First-principles data

Formula  System  Theory  Mean Ca–F bond distance [angstrom]  ⟨r(Ca–OOH)⟩ [angstrom]  Ca–water bond distance (avg.) [angstrom]  Number of solute–H···OH₂ hydrogen bonds to the outer waters  Number of H-bonds accepted by the solute from the outer waters
aqueous [CaF(OH)(H2O)5]  capped trigonal prismatic, singlet  B3LYP-D4/C-PCM with 12 explicit outer waters  2.306  2.315  2.509  10  8